First-principles data

## tetragonal BaAgGaSn2 (I4mm)
PET-OMat-S (machine-learned potential) results
single-crystal elastic constant C44: 28.30 GPa
polycrystalline Poisson's ratio ν (Hill average): 0.304
longitudinal sound speed in the polycrystalline material: 3.297 km/s
transverse sound velocity v_t of the polycrystalline aggregate: 1.748 km/s
Θ_D (elastic): 193.0 K